PbSnTe₂ in Pmmn | TASK | calculated lowest direct band-gap energy E_dir: 1.017 eV
RbAg₂AuS₂ in C2/m | HSE06 hybrid DFT | calculated lowest direct band-gap energy E_dir: 2.980 eV
MoN2 in P63/mmc, +1.2% uniaxial strain along [11-20] | DD-RSH-CAM | calculated lowest direct band-gap energy E_dir: 1.400 eV
CdHgS₂ in R3m | HLE17 | calculated lowest direct band-gap energy E_dir: 1.098 eV